tetragonal NdPt₂Ge₂ [I4/mmm] by r2SCAN => atomic volume 19.1 A^3/atom
trigonal Mg₂Pd₃Ag [P3̄m1] by r2SCAN => atomic volume 15.7 A^3/atom
trigonal La₂RhZn₆ [P3̄m1] by r2SCAN => atomic volume 19.2 A^3/atom
CeCr6S8 [R-3] by r2SCAN => atomic volume 18.4 A^3/atom
orthorhombic Ca₂CuGe₃ [Fmmm] by r2SCAN => atomic volume 21.4 A^3/atom
monoclinic PdRh₃Se₈ [C2/m] by r2SCAN+rVV10 => atomic volume 19.5 A^3/atom
tetragonal Sr₂BiF₂ [I4/mmm] by r2SCAN => atomic volume 23.8 A^3/atom
monoclinic PuO(AsO₄) [C2/c] by r2SCAN => atomic volume 15.6 A^3/atom
monoclinic Ac₅Ta₂O₁₂ [C2/m] by r2SCAN => atomic volume 17.0 A^3/atom
orthorhombic RbCuInF₆ [Imma] by r2SCAN => atomic volume 16.9 A^3/atom
monoclinic EuThPd₂ [P2₁/m] by r2SCAN => atomic volume 25.0 A^3/atom
BaGaCr2O8 [P-3] by r2SCAN+U => atomic volume 14.1 A^3/atom
tetragonal Ba₂Au₃Zn₄Ge [P4̄m2] by r2SCAN => atomic volume 22.5 A^3/atom
monoclinic TlPb₂CeBr₈ [P2/m] by r2SCAN+U => atomic volume 38.5 A^3/atom
orthorhombic Fr₂AgAs [Cmcm] by r2SCAN+rVV10 => atomic volume 37.5 A^3/atom
cubic Cs₂NaPuCl₆ [Fm3̄m] by r2SCAN+U => atomic volume 32.4 A^3/atom
rhombohedral GaAl₂VO₆ [R3] by r2SCAN+U => atomic volume 9.2 A^3/atom
tetragonal La₂YNi₂B₂N₃ [I4/mmm] by r2SCAN => atomic volume 13.4 A^3/atom
Sc8Al [I4/mmm] by r2SCAN => atomic volume 23.8 A^3/atom
Ba6As3P [P21/c] by r2SCAN+rVV10 => atomic volume 40.0 A^3/atom
orthorhombic Ce₄C₂Br₅ [Immm] by r2SCAN+rVV10 => atomic volume 26.2 A^3/atom
hexagonal MnCo₅Ge₃ [P6₃/mcm] by r2SCAN => atomic volume 11.8 A^3/atom
C12H14N4O4 [Fdd2] by r2SCAN+rVV10 => atomic volume 8.9 A^3/atom
monoclinic K₄LaNb₅O₁₅ [C2/m] by r2SCAN => atomic volume 12.9 A^3/atom